{"formula": "amorphous InLaO3 on GaN", "xc": "r2SCAN with hybrid band edges", "remark": "a learned potential made the glass", "valence-edge offset (barrier for holes) [eV]": 0.825}
{"formula": "crystalline W3Zr/ZrO2 gate stack, with 4.5 O/nm² at the interface", "xc": "r2SCAN with HSE06 band edges", "remark": "a learned potential made the glass; doubtful", "p-type Schottky barrier height [eV]": 4.102}
{"formula": "crystalline TaAlN2 on amorphous Al2O3 with 7 O/nm² between them", "xc": "r2SCAN with HSE06 band edges", "remark": "a learned potential made the glass; doubtful", "p-type Schottky barrier height [eV]": 3.985}
{"formula": "amorphous Si0.7P0.3O2.15 on GaN", "xc": "r2SCAN with hybrid band edges", "remark": "a learned potential made the glass", "valence-edge offset (barrier for holes) [eV]": 1.831}
{"formula": "I4mm Pb2ZrTiO6(110) [perovskite (100)] with an Im-3m W(110) overlayer", "xc": "r2SCAN+rVV10 with HSE06 band edges", "remark": "this method failed a lab check: a barrier's change between two metals on one substrate", "p-type Schottky barrier height [eV]": 3.02}
{"formula": "crystalline CrNb on amorphous HfO2 with 7 O/nm² between them", "xc": "r2SCAN with HSE06 band edges", "remark": "a learned potential made the glass; doubtful", "p-type Schottky barrier height [eV]": 3.635}
{"formula": "largely disordered LuY on amorphous ZrO2", "xc": "r2SCAN with HSE06 band edges", "remark": "a learned potential made the glass; doubtful", "p-type Schottky barrier height [eV]": 4.361}
{"formula": "Au/Al2O3 gate stack", "xc": "r2SCAN with HSE06 band edges", "remark": "a learned potential made the glass; doubtful", "p-type Schottky barrier height [eV]": 3.169}